[optB88-vdW] NbMoSe4 (Cm): DOS near EF (about ±0.4 eV) = 0.415 states/eV per atom
[DFT-LDA] CaMo6S8 (R-3): DOS near EF (about ±0.4 eV) = 0.540 states/eV per atom
[r²SCAN] AlB3P2As2 (P3m1), neutral missing As atom (V_As) (4-fold site), 32-atom cell: DOS near EF (about ±0.4 eV) = 0.158 states/eV per atom
[HSE] TiTaNi2Al4 (Pmm2): DOS near EF (about ±0.4 eV) = 0.432 states/eV per atom
[r²SCAN] scandium monogermanide (ScGe) (Pnma), Pb at the Ge position (Pb_Ge), 6.25% Pb: DOS near EF (about ±0.4 eV) = 0.465 states/eV per atom
[GGA-PBEsol] IrCu2 (P-3m1), Pd at the Cu position (Pd_Cu), 1 in 18: DOS near EF (about ±0.4 eV) = 0.719 states/eV per atom
[MS-PBEl] Ti5TaIr2 (P-4m2), neutral Ti antisite on the Ta site (Ti_Ta), 32-atom cell: DOS near EF (about ±0.4 eV) = 1.158 states/eV per atom
[DFT-LDA] BaSrSnBiO6 (F-43m): DOS near EF (about ±0.4 eV) = 0.107 states/eV per atom
[HSE] Sr3La3Si4 (C2), neutral missing Si atom (V_Si) (site 2 of 3), 30-atom cell: DOS near EF (about ±0.4 eV) = 0.393 states/eV per atom
[GGA-PBEsol] CrMn2Al (P4/mmm): DOS near EF (about ±0.4 eV) = 0.898 states/eV per atom, electron spin polarization in an energy window around EF = -41.57 %, maximum atom-resolved spin moment = 0.656 Bohr magnetons
[HSE12s] VIr2Co (P4/mmm), Nb at the vanadium position (Nb_V), 1 in 8: DOS near EF (about ±0.4 eV) = 0.376 states/eV per atom
[optB88-vdW] Ti5GeSi2 (Ama2), neutral missing Ge atom (V_Ge), 32-atom cell: DOS near EF (about ±0.4 eV) = 0.853 states/eV per atom